[DFT (PBEsol)] OH-terminated α-cristobalite SiO2(101) with 4.9 single Si-OH groups per nm², band of the rock of CH3 bonded to Si (the highest in wavenumber of 3 such; 2 modes per cell) at the reacting site after the step O-H* + SiMe3(OEt) → O-SiMe2(OEt)* + CH4, simulation cell of 1.6 nm² (remark: such values missed their lab check in r2SCAN+rVV10; the product may have lower forms): intensity-weighted band centre (harmonic) = 808 cm⁻¹